DFT results

We ran DFT-PBE on CoLiH3 in Pm-3m, No. 221 and found that its mass density is 3.48 g/cc, its E_compound − E_competing phases is -28 meV atom⁻¹, its E_coh per atom is 2.88 eV atom⁻¹ and its DOS at the Fermi level is 0.23 per eV per atom.
When Rb2Mo2O7 in P21/c is calculated with r2SCAN+rVV10, the mass density is 4.74 g/cc, the E_compound − E_competing phases is -7 meV atom⁻¹ and the E_coh per atom is 5.32 eV atom⁻¹.
When OsBaNaH7 in P1, No. 1 is calculated with DFT (r2SCAN), the mass density is 4.64 g/cc and the E_coh per atom is 3.21 eV atom⁻¹.
When CdCa4O5 in I4/m, No. 87 is calculated with DFT (r2SCAN), the mass density is 4.32 g/cc, the E_compound − E_competing phases is 0 meV atom⁻¹ and the E_coh per atom is 5.19 eV atom⁻¹.
We ran DFT (r2SCAN) on BaSeO3 in R3m and found that its mass density is 5.23 g/cc, its E_compound − E_competing phases is 84 meV atom⁻¹ and its E_coh per atom is 4.60 eV atom⁻¹.
We ran r2SCAN+rVV10 on delafossite CuSmO2 and found that its mass density is 6.23 g/cc and its E_compound − E_competing phases is 67 meV atom⁻¹.
When trilithium hexafluorovanadate in C2/m, No. 12 is calculated with r2SCAN+U, the mass density is 2.98 g/cc and the E_compound − E_competing phases is 33 meV atom⁻¹.
When SnMgK5Rb2 in P-6m2, No. 187 is calculated with DFT (r2SCAN), the mass density is 1.37 g/cc, the E_compound − E_competing phases is 43 meV atom⁻¹, the E_coh per atom is 1.26 eV atom⁻¹ and the DOS at the Fermi level is 0.68 per eV per atom.
In experiments on BiSBr (Pnma), the density is 6.83 g/cm³ (298 K, X-ray). When demicheleite-(Br) (bismuth thiobromide) in Pnma, No. 62 is calculated with r2SCAN+rVV10, the mass density is 6.50 g/cc and the E_coh per atom is 3.02 eV atom⁻¹.
When SnIn4 in R-3m, No. 166 is calculated with DFT (r2SCAN), the mass density is 7.16 g/cc, the E_compound − E_competing phases is 22 meV atom⁻¹, the E_coh per atom is 2.55 eV atom⁻¹ and the DOS at the Fermi level is 0.41 per eV per atom.
When Hf2NbN3 in P-3m1 is calculated with DFT (r2SCAN), the mass density is 12.02 g/cc, the E_compound − E_competing phases is 84 meV atom⁻¹, the E_coh per atom is 7.23 eV atom⁻¹ and the DOS at the Fermi level is 0.32 per eV per atom.
When ordered VGa0.75Al2.25 in Pmm2, No. 25 is calculated with DFT (r2SCAN), the mass density is 4.74 g/cc, the E_compound − E_competing phases is 12 meV atom⁻¹, the E_coh per atom is 4.02 eV atom⁻¹ and the DOS at the Fermi level is 0.19 per eV per atom.